Ca2Pt3Si5 (Ibam, orthorhombic), neutral platinum-site vacancy (V(Pt)) / DFT (r2SCAN) / M_tot(with vacancy) − M_tot(pristine) 0.00 μ_B